Calculated properties

crystal & space group & method & stiffness matrix element C$_{46}$ [GPa] \\
\hline
CaLaCrSnO6 & Pc & r²SCAN+U & 1.3 \\